An O atom (bonded to 2 In and 1 Ga; 3.61 Å from the defect) at an O vacancy (charge +2; the missing O was bonded to 2 In and 1 Zn; nearest metals In at 2.2 Å, Ga at 2.4 Å, Zn at 2.7 Å, Ga at 3.0 Å and In at 3.0 Å) in a-InGaZnO₄ was studied in HSE06 on r2SCAN geometries (remark: such values missed their lab check; a learned potential made the glass; the sign means little, as η is near 1), where its quadrupole coupling C_Q of ¹⁷O equals 4.30 MHz.